Simulation summary

With r2SCAN, we obtain for the V3C2 (0001) surface (R-3c) (9.1 Å film) an E_surf of 3.52 J/m^2. With HSE06, we obtain for AgAuN2O6 (P2) a D_calc of 4.804 g/cm3, an average distance from each atom to its closest neighbor of 1.459 angstrom, a lattice parameter a of 4.177 angstrom, a unit-cell edge length b of 4.965 angstrom, a unit-cell edge length c of 7.174 angstrom and a conventional-cell β of 94.79 °.